First-principles data

Formula & Symmetry & Case & Functional & Remark & Result \\
\hline
Co₂Ru₅ & C2/m, monoclinic & moments aligned in the same direction & r²SCAN & - & average DOS within approximately ±0.4 eV of the Fermi level 1.022 states/eV per atom; spin polarisation near the Fermi level -14.82 %; maximum local spin moment 2.023 μB \\
CdPt₆Fe & P4/mmm, tetragonal & - & GGA-PBEsol & - & ρ 18.49 g cm⁻³; mean nearest-neighbor separation 2.717 Å; cell parameter a 3.919 Å; lattice parameter c 7.826 Å; ⟨d⟩ from the Cd site to its 12 NNs 2.818 Å \\
Nb₃Hf₃Ge₂Si & P-62m, hexagonal & - & r²SCAN & - & mean atomic volume 18 Å³/atom \\
Fe₂WNb₃ & P4/mmm, tetragonal & - & AM05 & - & average DOS within approximately ±0.2 eV of the Fermi level 0.936 states/eV per atom; spin polarisation near the Fermi level 27.02 %; maximum local spin moment 1.082 μB \\
NbAlBa₂O₆ & Fm-3m, cubic & (111) in-plane biaxial strain of -1% & r²SCAN & - & calculated E_gap 3.5 eV \\
AlCu₅Co₂ & R-3m, rhombohedral & +0.75% uniaxial deformation along [0001] & GGA-PBEsol & - & mean atomic volume 12 Å³/atom \\
RhTa & Pnma, orthorhombic & - & GGA-PBEsol & - & enthalpy of formation -0.4 eV per atom \\
Bi₂LaLi₂Ag & P-3m1, trigonal & - & GGA-PBEsol & - & cell parameter a 4.672 Å; lattice parameter c 7.376 Å; ρ 8.081 g cm⁻³; mean nearest-neighbor separation 2.904 Å \\
Ca2Bi2S7 & Imma & - & r²SCAN & doubtful & average DOS within approximately ±0.4 eV of the Fermi level 0.220 states/eV per atom \\
Ni6CuGe & P-6m2 & +1% uniaxial strain along [1-100] & N12 & - & average DOS within approximately ±0.2 eV of the Fermi level 1.259 states/eV per atom; spin polarisation near the Fermi level -35.54 %; maximum local spin moment 0.200 μB \\
ZnNi₆Sc & P-6m2, hexagonal & - & r²SCAN & - & mean atomic volume 12 Å³/atom \\
TaMn2Ga & Fm-3m & - & WC & - & average DOS within approximately ±0.2 eV of the Fermi level 0.900 states/eV per atom; Fermi velocity averaged over the Fermi surface 1.845 10⁵ m/s; spin polarisation near the Fermi level -92.94 %; maximum local spin moment 1.210 μB \\
ZnSc₂GdN & P4/mmm, tetragonal & - & HSE & - & average DOS within approximately ±0.2 eV of the Fermi level 0.458 states/eV per atom; spin polarisation near the Fermi level -33.20 %; GH 65.52 GPa; modulus of elasticity (Hill average) 160.8 GPa; C11 167.9 GPa; C12 90.44 GPa \\
Mo₂U & Cmcm, orthorhombic & - & DFT-LDA & - & average DOS within approximately ±0.4 eV of the Fermi level 1.839 states/eV per atom \\
PbBeN₂ & I-42d, tetragonal & - & MACE-MPA-0 (machine-learned potential) & - & enthalpy of formation 0.1 eV per atom \\
KPF₆ & R-3, rhombohedral & [0001], [11-20] shear strain component = +1.8% & HSE & - & calculated E_gap 9.7 eV \\
Sn2GeSi5 & P1 & - & HSE & - & enthalpy of formation 0.1 eV per atom \\
Rh₂NpGe₂ & I4/mmm, tetragonal & - & r²SCAN+SOC & - & average DOS within approximately ±0.2 eV of the Fermi level 0.664 states/eV per atom; maximum local spin moment 3.730 μB; magnitude of the largest atomic orbital magnetic moment 1.591 μB \\
Sc₃Y₃B₂N₈ & R3m, rhombohedral & - & HSE & - & mean atomic volume 11 Å³/atom \\
orthorhombic BeSiN₂ & - & (010) in-plane biaxial strain of -1% & r²SCAN & - & hole conductivity effective mass (directional harmonic mean) 0.755 m_e; ΔE vs. the undeformed cell 3.212 meV/atom; average of the two in-plane principal stresses (tension taken as positive) -5.801 GPa \\
Nb4Ni3 & P6/mmm & on the lattice of Nb4Au3 & PET-OMat-S (machine-learned potential) & - & bulk modulus B 93 GPa \\
NpBr₃ & P6₃/m, hexagonal & - & HISS & - & magnetization M 1.0 μB per atom \\
Ni₂Fe₅Mn & Pmmm, orthorhombic & - & MACE-MPA-0 (machine-learned potential) & - & GH 58.18 GPa; modulus of elasticity (Hill average) 155.8 GPa; Voigt-Reuss-Hill Poisson ratio ν_VRH 0.339; longitudinal sound velocity vl (polycrystalline) 5.479 km s⁻¹; shear sound speed (polycrystalline) 2.705 km s⁻¹; Debye temperature from elastic wave velocities 397.2 K \\
VBiBa₂N₄ & P4mm, tetragonal & at 4 gigapascals & PET-OMat-S (machine-learned potential) & - & mean atomic volume 18 Å³/atom \\